LAK on r²SCAN geometries predicts that an In atom (neighbours O at 2.05, 2.11, 2.15, 2.17 and 2.20 Å; nearest metal Zn at 3.01 Å; 2.26 Å from the defect) at an O vacancy (charge +2; the missing O was bonded to 2 In, 1 Ga and 1 Zn; nearest metals In at 2.3 Å, In at 2.3 Å, Zn at 2.5 Å, Ga at 2.9 Å and Ga at 3.2 Å) in non-crystalline InGaZnO4 (remark: such values missed their lab check, which had only other elements; a learned potential made the glass) has a nuclear quadrupole interaction constant C_Q(¹¹⁵In) of 317 MHz and a ηQ of 0.60.